| Formula | Space group | Functional | Result |
|---|---|---|---|
| ZnPS3 | P-1 | r2SCAN+D3(BJ) | volume per atom 20.9 A^3/atom |
| orthorhombic ZrRh | No. 63 | optPBE-vdW | electronic DOS in a window of about ±0.4 eV centered on the Fermi energy 0.612 states/eV per atom |